Computed values

r²SCAN run on near-interfacial nitrogen vacancy in the Si4O5N2/Si(001) system, interface 2, depth 1.9 Å into a-Si4O5N2, 3 silicon neighbors (remark: one site in one model; one charge is only metastable; the defect moves or rebonds away from this site; a lower state of another sort isn't counted; the same calculation in HSE06 missed its lab check) finished: (+1/0) charge transition level above the Si VBM = 1.44 eV
HSE06 run on an O vacancy near the interface of HfO2/SiO2 on Si(001), 0.9 Å into the amorphous SiO2 from interface 4, the lower (001) face of Si against SiO2, at a site bonded to 2 Si (remark: one site in one model; one charge is only metastable; this method missed its lab check) finished: (+1/0) charge transition level above the Si VBM = -0.88 eV, depth of the (+1/0) transition level below the Si conduction band edge = 2.01 eV, defect level (+1/0) above EV of a-HfO2 = 2.34 eV, EC − Et (+1/0, a-HfO2) = 3.22 eV, defect level (+1/0) above EV of a-SiO2 = 2.91 eV, EC − Et (+1/0, a-SiO2) = 4.57 eV
HSE06 run on an O vacancy near the interface of SiO2 on Si(001) (model 3), 2.7 Å into the amorphous SiO2 from interface 1, at a site bonded to 2 Si (remark: one site in one model; one charge is only metastable; not converged with the cell's size; this method missed its lab check) finished: (+2/0) charge transition level above the Si VBM = -1.59 eV, depth of the (+2/0) transition level below the Si conduction band edge = 2.71 eV, defect level (+2/0) above EV of a-SiO2 = 2.01 eV, EC − Et (+2/0, a-SiO2) = 5.47 eV
r²SCAN run on near-interfacial oxygen vacancy in the HfO2/Si(001) system, 4.2 Å inside the a-HfO2 layer, measured from interface 2 at the lower Si (001) face, site with 3 Hf neighbours (remark: one site in one model; one charge is only metastable; the defect moves or rebonds away from this site; not converged with the cell's size; a lower structure may be missing; the same calculation in HSE06 missed its lab check) finished: (+2/+1) charge transition level above the Si VBM = 2.03 eV, (+2/0) charge transition level above the Si VBM = 1.39 eV
HSE06 run on O vacancy near the interface of Hf0.5Zr0.5O2/SiO2 on Si(001), 2.3 Å into the amorphous SiO2 from interface 3, the second interface of SiO2 with Hf0.5Zr0.5O2, at a site bonded to 2 Si (remark: one site in one model; includes a wider rearrangement of the stack; not converged with the cell's size; this method missed its lab check) finished: (+2/0) charge transition level above the Si VBM = 0.00 eV, depth of the (+2/0) transition level below the Si conduction band edge = 1.13 eV, defect level (+2/0) above EV of a-Hf0.5Zr0.5O2 = 3.29 eV, EC − Et (+2/0, a-Hf0.5Zr0.5O2) = 2.02 eV, defect level (+2/0) above EV of a-SiO2 = 3.83 eV, EC − Et (+2/0, a-SiO2) = 3.65 eV
HSE06 run on near-interfacial oxygen vacancy in the Si2N2O/Si(001) system, interface 2, depth 2.3 Å into a-Si2N2O, 2 silicon neighbors (remark: one site in one model; one charge is only metastable; includes a wider rearrangement of the stack; this method missed its lab check) finished: (+2/+1) charge transition level above the Si VBM = -0.01 eV, depth of the (+2/+1) transition level below the Si conduction band edge = 1.13 eV, defect level (+2/+1) above EV of a-Si2N2O = 1.70 eV, EC − Et (+2/+1, a-Si2N2O) = 3.31 eV, (+2/0) charge transition level above the Si VBM = -0.50 eV, depth of the (+2/0) transition level below the Si conduction band edge = 1.62 eV
HSE06 run on an N vacancy near the interface of Si3N4 on Si(001), 4.3 Å into the amorphous Si3N4 from interface 2, at a site bonded to 3 Si (remark: one site in one model; this method missed its lab check) finished: (+1/0) charge transition level above the Si VBM = 0.61 eV, depth of the (+1/0) transition level below the Si conduction band edge = 0.52 eV, defect level (+1/0) above EV of a-Si3N4 = 2.14 eV, EC − Et (+1/0, a-Si3N4) = 2.31 eV